First-principles data

## dehydrated a-SiO₂ surface carrying free OH groups (1.4 per nm²) alongside strained, exposed Si atoms, C atom (bonded to H and 2 N; C-N 1.33 Å) of intact adsorbed 1,2,4-triazole, coverage 0.69 per nm²
r²SCAN ΔSCF on r²SCAN+rVV10 geometries results
remark: not checked against measurements; one small patch, and a learned potential made the glass; the surface is metastable, as it has a lower form; less sure, as electrons probably drifted into a level that the hole pulls down
core-level C 1s binding-energy shift (relative to C bonded to H and 2 N in gaseous triazole, 1.32 and 1.34 Å from its heavy neighbours): 1.53 eV
final-state (screening) part of the C 1s shift (relative to C bonded to H and 2 N in gaseous triazole, 1.32 and 1.34 Å from its heavy neighbours): -0.96 eV